r2SCAN+rVV10 gives the (001) face of tetragonal YTe2 (yttrium telluride) (space group P4/nmm) (terminated by a half-occupied layer of Te, with Y beneath) a scalar surface stress ½ Tr f (positive if tensile) of 2.6 N/m. DD-RSH-CAM predicts that Nb_{Ti} in orthorhombic In2TiO5 (indium titanium oxide) (space group Pnma) has a donor level (+/0) above Ev of 4.51 eV and a donor level (+/0) below Ec of 0.00 eV.